{"formula": "Re4Tc", "sg": "R-3m", "case": "wavelength: 633, thickness: 10", "xc": "DFT (r2SCAN)", "b* color value (+ yellow, − blue)": 2, "chroma C*": 6, "flat-surface absorptance averaged over the solar spectrum [%]": 30, "daylight transmittance at a film thickness of 10 nm [%]": 16, "hyperbolic bandwidth [eV]": 0.00, "absolute reflectance anisotropy between polarizations at 633 nm [points]": 4}
{"formula": "BaTl2Bi", "sg": "Fm-3m", "case": "wavelength: 300, thickness: 10", "xc": "DFT-PBEsol", "b* color value (+ yellow, − blue)": -3, "chroma C*": 4, "flat-surface absorptance averaged over the solar spectrum [%]": 36, "daylight transmittance at a film thickness of 10 nm [%]": 17, "hyperbolic bandwidth [eV]": 0.00, "absolute reflectance anisotropy between polarizations at 300 nm [points]": 0}
{"formula": "YCuSi", "sg": "P6_3/mmc", "case": "wavelength: 633, thickness: 10", "xc": "DFT-PBEsol", "b* color value (+ yellow, − blue)": 11, "chroma C*": 18, "flat-surface absorptance averaged over the solar spectrum [%]": 45, "daylight transmittance at a film thickness of 10 nm [%]": 49, "hyperbolic bandwidth [eV]": 0.09, "absolute reflectance anisotropy between polarizations at 633 nm [points]": 9}
{"formula": "ThAsN", "sg": "I4/mmm", "case": "wavelength: 1064, thickness: 10", "xc": "DFT (r2SCAN)", "b* color value (+ yellow, − blue)": 44, "chroma C*": 44, "flat-surface absorptance averaged over the solar spectrum [%]": 41, "daylight transmittance at a film thickness of 10 nm [%]": 86, "hyperbolic bandwidth [eV]": 2.10, "absolute reflectance anisotropy between polarizations at 1064 nm [points]": 69}